Computed values

## Bi4Si3O12 (I-43d)
r2SCAN+rVV10 results
ρ_calc: 6.87 g/cm³
decomposition energy ΔEd (compound minus competing phases): -18 meV per atom
cohesion energy: 5.32 eV/atom
measured: density 6.6 g/cm³ (eulytite)

## orthorhombic Zr3Al6Ge (Cmmm)
r2SCAN meta-GGA results
ρ_calc: 4.67 g/cm³
decomposition energy ΔEd (compound minus competing phases): 152 meV per atom
cohesion energy: 4.69 eV/atom
total density of states (TDOS) at EF: 0.47 per eV per atom

## orthorhombic P3N3F6 (Pnma)
r2SCAN+rVV10 results
ρ_calc: 2.49 g/cm³
decomposition energy ΔEd (compound minus competing phases): 12 meV per atom
cohesion energy: 4.48 eV/atom
measured: density 2.237 g/cm³ (orthorhombic, 293 K)

## tetragonal NaAlSe2 (I-42d)
r2SCAN meta-GGA results
ρ_calc: 3.31 g/cm³
cohesion energy: 3.67 eV/atom

## tetragonal CuAlSi2As4 (I-4)
r2SCAN meta-GGA results
ρ_calc: 4.40 g/cm³
decomposition energy ΔEd (compound minus competing phases): -7 meV per atom
cohesion energy: 3.78 eV/atom

## monoclinic LuPaO4 (C2/m)
r2SCAN meta-GGA results
ρ_calc: 10.34 g/cm³
decomposition energy ΔEd (compound minus competing phases): 6 meV per atom
cohesion energy: 7.65 eV/atom

## orthorhombic VSi3 (Cmcm)
r2SCAN meta-GGA results
ρ_calc: 3.95 g/cm³
decomposition energy ΔEd (compound minus competing phases): 484 meV per atom
cohesion energy: 4.53 eV/atom
total density of states (TDOS) at EF: 0.58 per eV per atom

## tetragonal FeCo4Al3 (P4/mmm)
r2SCAN meta-GGA results
ρ_calc: 6.79 g/cm³
decomposition energy ΔEd (compound minus competing phases): 21 meV per atom
cohesion energy: 4.74 eV/atom
total density of states (TDOS) at EF: 0.23 per eV per atom